According to transition-state theory on r2SCAN+rVV10 with RPBE's prefactor, a single Zr adatom at a type-A step edge (square microfacet) of Co(0001) (remark: this method missed its lab check on barriers; only a scale, as the barrier is under 3 kT) has a k_edge per path for hopping along the step foot (T = 25 °C) of 8.9e+10 s⁻¹, a k_edge per path for hopping along the step foot (T = 100 °C) of 1.6e+11 s⁻¹, a k_edge per path for hopping along the step foot (T = 250 °C) of 3.1e+11 s⁻¹ and a k_edge per path for hopping along the step foot (T = 400 °C) of 4.4e+11 s⁻¹.
At the transition-state theory on RPBE with r2SCAN+rVV10's prefactor level, a single Hf adatom at a close-packed step on vicinal Cu(100) (remark: the same calculation in r2SCAN+rVV10 missed its lab check on barriers; the adatom is metastable, as it's lower once it enters or rearranges the surface) shows a k_edge per path for hopping along the step foot (T = 25 °C) of 5.7e+06 s⁻¹, a k_edge per path for hopping along the step foot (T = 100 °C) of 7.3e+07 s⁻¹, a k_edge per path for hopping along the step foot (T = 250 °C) of 1.4e+09 s⁻¹ and a k_edge per path for hopping along the step foot (T = 400 °C) of 6.8e+09 s⁻¹.
According to transition-state theory on RPBE with PBEsol's prefactor, a single Pd adatom at a B step (with a triangular microfacet) of Pt(111) (remark: the same calculation in r2SCAN+rVV10 missed its lab check on barriers; the program warned about an electronic state) has a k_edge per path for hopping along the step foot (T = 25 °C) of 800000 s⁻¹, a k_edge per path for hopping along the step foot (T = 100 °C) of 1.5e+07 s⁻¹, a k_edge per path for hopping along the step foot (T = 250 °C) of 4.4e+08 s⁻¹ and a k_edge per path for hopping along the step foot (T = 400 °C) of 2.8e+09 s⁻¹.
According to transition-state theory on PBEsol with r2SCAN+rVV10's prefactor, a single Mg adatom at a close-packed step of W(110) (remark: the same calculation in r2SCAN+rVV10 missed its lab check on barriers) has a k_edge per path for hopping along the step foot (T = 25 °C) of 1e+08 s⁻¹, a k_edge per path for hopping along the step foot (T = 100 °C) of 8.3e+08 s⁻¹, a k_edge per path for hopping along the step foot (T = 250 °C) of 9e+09 s⁻¹ and a k_edge per path for hopping along the step foot (T = 400 °C) of 3.4e+10 s⁻¹.
At the transition-state theory on RPBE with PBEsol's prefactor level, a single Co adatom at a close-packed step on vicinal Nb(110) (remark: the same calculation in r2SCAN+rVV10 missed its lab check on barriers; functionals disagree on its spin; the slab's magnetism may be an artefact) shows a k_edge per path for hopping along the step foot (T = 25 °C) of 590000 s⁻¹, a k_edge per path for hopping along the step foot (T = 100 °C) of 1.3e+07 s⁻¹, a k_edge per path for hopping along the step foot (T = 250 °C) of 4.2e+08 s⁻¹ and a k_edge per path for hopping along the step foot (T = 400 °C) of 2.9e+09 s⁻¹.
At the transition-state theory on r2SCAN+rVV10 with PBEsol's prefactor level, a single Hf adatom at a close-packed step on vicinal Rh(100) (remark: this method missed its lab check on barriers; the program warned about an electronic state; the slab's magnetism may be an artefact) shows a k_edge per path for hopping along the step foot (T = 25 °C) of 20 s⁻¹, a k_edge per path for hopping along the step foot (T = 100 °C) of 3400 s⁻¹, a k_edge per path for hopping along the step foot (T = 250 °C) of 1.2e+06 s⁻¹ and a k_edge per path for hopping along the step foot (T = 400 °C) of 3.1e+07 s⁻¹.
According to transition-state theory on r2SCAN+rVV10 with PBEsol's prefactor, a single Mn adatom at a close-packed step on vicinal Ta(110) (remark: this method missed its lab check on barriers; functionals disagree on its spin; the slab's magnetism may be an artefact) has a k_edge per path for hopping along the step foot (T = 25 °C) of 3.7e+07 s⁻¹, a k_edge per path for hopping along the step foot (T = 100 °C) of 3.7e+08 s⁻¹, a k_edge per path for hopping along the step foot (T = 250 °C) of 5.1e+09 s⁻¹ and a k_edge per path for hopping along the step foot (T = 400 °C) of 2.2e+10 s⁻¹.